DFT results

Crystal  Space group  Functional  Local spin moment on Co [μB]
cubic CoSe2  Pa-3  AM05  0.00